## monoclinic C1 Hf1 N2 Zr2 (space group C2/m, No. 12), under biaxial strain of +1% in the (001) plane
DFT (PBEsol) results
electronic DOS in a window of about ±0.4 eV centered on the Fermi energy: 0.277 states/eV per atom
strain energy: 3.756 meV per atom
mean biaxial stress (tension positive): 5.093 GPa